Simulation summary

Crystal & System & Theory & Remark & Segregation energy at the most favourable site relative to the corresponding bulk NiAl site, negative if bound [eV] \\
\hline
Σ3 (111) symmetric tilt grain boundary about the [1-10] axis in CsCl-type NiAl, with Zn substituting for Al & boundary loaded with 1.76 solute atoms per nm² & r2SCAN & not checked against measurements; the solute's site lies off the boundary plane & 0.01 \\